* Hf2NiGa3 intermetallic (R-3m): PBEsol elastic shear modulus 84 GPa, modulus of elasticity in tension 212 GPa
* Sc3AsTe2 (R-3m): r²SCAN elastic shear modulus 46 GPa, modulus of elasticity in tension 115 GPa
* sodium indium oxide (Na3InO3) (P-1): r²SCAN elastic shear modulus 21 GPa, modulus of elasticity in tension 54 GPa
* gallium aluminum antimonide (GaAl4Sb5) (I-4): r²SCAN elastic shear modulus 33 GPa, modulus of elasticity in tension 82 GPa
* Ba5Zn3Ga2Pb (P-6m2): r²SCAN elastic shear modulus 17 GPa, modulus of elasticity in tension 43 GPa
* Ti5Re4Al (P4/m): r²SCAN elastic shear modulus 86 GPa, modulus of elasticity in tension 226 GPa
* MgAl2O4 spinel (Fd-3m): r²SCAN+rVV10 elastic shear modulus 107 GPa, modulus of elasticity in tension 272 GPa; vs measured: shear modulus 108 GPa, Young's modulus 271 GPa (cubic, 293 K, polycrystal average from single-crystal data)
* Pd7Se4 (P21212): r²SCAN+rVV10 elastic shear modulus 30 GPa, modulus of elasticity in tension 85 GPa
* Cd2Zn intermetallic (Fm-3m): r²SCAN elastic shear modulus 17 GPa, modulus of elasticity in tension 45 GPa
* LaPd3S4 (Pm-3n): r²SCAN elastic shear modulus 36 GPa, modulus of elasticity in tension 98 GPa
* yttrium hafnium nitride (Y3HfN4) (C2/m): r²SCAN elastic shear modulus 146 GPa, modulus of elasticity in tension 350 GPa
* Ti3SiN2 (P63/mmc): PBEsol elastic shear modulus 140 GPa, modulus of elasticity in tension 346 GPa